Simulation summary

Compound; Case; Method; Remark; Most stable charge state for E_F at the bixbyite In2O3 VBM [e]; Stable defect charge at E_F − E_VBM = E_g in bixbyite In2O3 [e]
interstitial oxygen near the interface between amorphous Al2O3 and bixbyite In2O3(001); 1.9 Å into the amorphous Al2O3 from interface 2, bonded to 2 Al + 1 In at charge +2, bonded to 4 Al at charge -2; HSE06; "one site in one model; shallow levels aren't counted; the defect moves or rebonds away from this site; its depth differs with its charge; a lower state of another sort isn't counted"; 2; -2